DFT (PBEsol) run on tetragonal La₂FeCoSn₂N₂ [P4̄m2] finished: D_calc = 7.700 g/cm3, mean nearest-neighbour distance = 2.300 Å, average distance from Co to its 8 nearest neighbors = 2.604 Å, average distance from Fe to its 8 nearest neighbors = 2.604 Å